First-principles data

bare TiN(100) surface, inhibitor layer of butanal (bound by butanal → C4H7O* + ½ H2), 1.78 nm² surface unit cell; rev-vdW-DF2//r2SCAN+rVV10 (remark: r2SCAN+rVV10 missed its lab check on layers' densities and losses); ΔE per molecule added, θ = 0 → 0.6 nm⁻² -1.24 eV; ΔE per molecule added, θ = 0.6 → 1.1 nm⁻² -1.32 eV; ΔE per molecule added, θ = 1.1 → 2.2 nm⁻² -1.36 eV; ΔE per molecule added, θ = 2.2 → 2.8 nm⁻² -1.30 eV; ΔE per molecule added, θ = 2.8 → 3.9 nm⁻² -1.15 eV; ΔE per molecule added, θ = 3.9 → 4.5 nm⁻² -0.82 eV
t-phase Hf₀.₅Zr₀.₅O₂ (P42/nmc) with 6.25% Ca (cation-site basis) and 3.12% compensating O vacancies (O-site basis), in-plane cell vectors of the polar phase's (111) plane scaled by +2% biaxial strain, own orientation of lowest energy, one special quasi-random Hf₁₅Zr₁₅Ca₂O₆₂ cell; GGA-PBEsol (remark: the same calculation in r2SCAN+rVV10 missed its lab check; the tetragonal cell is distorted, and is tetragonal only on average); mean static dielectric constant at fixed strain 37.3; static relative permittivity perpendicular to the film plane, strain held fixed, 4-fold axis inclined about 55° to the normal 25.4; smallest principal component of the clamped static dielectric tensor 24.6; middle principal static relative permittivity at fixed strain 30.3; largest principal low-frequency dielectric constant, clamped (fixed strain) 57.0
bare Ru(0001), ordered monolayer of the carboxylic acid C9H18O2 (R-COOH → RCOO* + ½ H2, R = octyl), 3.97 molecules per nm², 1 per cell; BEEF-vdW on rev-vdW-DF2 geometries (remark: this kind of calculation missed its lab check; such changes were mostly too negative); work function change upon coating -1.43 eV
aqueous Hf-O scission with OH⁻ as the etching species (Hf(OH)₃-OHf(OH)₃ cluster for HfO₂), no further explicit waters, etchant at 1 mol/L, hydrolysis; PBE0-D3(BJ)/SMD//B3LYP-D4 (remark: this method missed its lab check; the metal has fewer neighbors than in many solids, so may react far more easily than its film; the metal may hold too few waters; with so few waters the separated reactants lie too high, so the etchant seems too reactive; ωB97M-V's barriers on metals are below measured ones; forms with a further bridge, which can be much lower, were left out); overall free-energy barrier ΔG‡ (25 °C, largest climb from the reactants or any earlier minimum) 88.5 kJ mol⁻¹; log10 of the per-bond transition state theory rate in s⁻¹ at 25 °C in 1 M etchant -2.7
gaseous GeMe2F, name: fluorodimethylgermanium; CCSD(T)//ωB97X-D3(BJ) (remark: not checked against measurements); ionization energy without geometry relaxation 8.18 eV; adiabatic ionization potential 7.04 eV; vertical electron affinity 1.10 eV; AEA 1.78 eV; anion VDE 2.33 eV
TiC (titanium(IV) carbide) in Fm3̄m, Au_C defect, Δμ_i ≤ 0 and vacancy E_f ≥ 0 as the only bounds on the rich limits, no limits from other compounds; RPBE on r2SCAN geometries (remark: not checked against measurements); solution energy of Au under Ti-rich conditions, relative to bulk Au 4.11 eV; solution energy of Au under C-rich conditions, relative to bulk Au 4.61 eV
the gas-phase dissociative ionization e⁻ + GaHMeCl → GaHMe⁺ + Cl + 2 e⁻; B2GP-PLYP-D3(BJ)//ωB97X-D3(BJ) (remark: not checked against measurements); 0 K thermochemical threshold energy 11.00 eV
HfF4(100), reaction HfBr3* + F* + HBr(g) → HfBr4* + HF(g) at a top Hf atom (originally bonded to 6 F), 1.52 nm² cell; HSE06-D3(BJ)//r2SCAN+rVV10 (remark: not checked against measurements; a state may be metastable); ligand-uptake reaction energy 0.82 eV
Ru_5 cluster supported on bare rutile TiO₂(110), not reacted with the substrate; r2SCAN+rVV10 (remark: this method missed its lab check; depends on the slab's thickness); energy of the heaped or upright form less the flat-lying form -1.14 eV
diffusion of the Ni vacancy along the coincidence interface of NiAl(110) with bcc Ta(110), 2:3 lattice match, 0° rotation, strains of 0.1% and 0.1% in Ta; r2SCAN meta-GGA (remark: this method missed its lab check; an idealized interface; may depend on the cell's width); migration energy barrier in the [11̄0] direction 2.18 eV; migration barrier along the easiest direction, referenced to bulk -1.36 eV; migration barrier in the easiest direction minus the bulk's, plus the segregation energy -1.35 eV
loss of one H atom from adsorbed CH₃C(CH₂)CH₃ to the Al/Rh-terminated RhAl(110) surface, leaving CH₃C(CH₂)CH₂* and H*; RPBE//rev-vdW-DF2; apparent activation energy relative to the gas-phase reactant 0.96 eV
pair of neutral Mg and Sc atoms in vacuum, Sc → Mg (at rest), vs. E_lab, classical scattering on the repulsive part of V(r), lowest state found; scalar-relativistic r2SCAN (remark: not checked against measurements); nuclear stopping cross section at 285 eV 411 eV Å²; nuclear stopping cross section at 855 eV 634 eV Å²; nuclear stopping cross section at 2850 eV 940 eV Å²; nuclear stopping cross section at 8549 eV 1220 eV Å²